1. trigonal Y2Pt3PdSi2 in P3m1, #156: r²SCAN calculated density 10.62 g/cc, avg. NN distance r_NN 2.637 Å, length of lattice vector a 4.237 Å, c lattice constant 9.311 Å, Si-site bond length averaged over the 6 nearest neighbours 2.548 Å
2. cubic ordered CsSr0.5Ca0.5Br3 in Fm-3m, #225: HSE06 minimum optical phonon frequency ω_min at the Γ point (imaginary modes negative) -26.15 1/cm
3. orthorhombic Ag3Sb in Pmmn, #59, (010) in-plane biaxial strain of +2.25%: r²SCAN (remark: without LO-TO splitting) highest phonon wavenumber at q = 0 (without LO–TO splitting) 142 1/cm
4. monoclinic Pt4Au in C2/m, #12: r²SCAN near-Fermi-level density of states (DOS, window half-width ≈ 0.2 eV) 1.359 states/eV per atom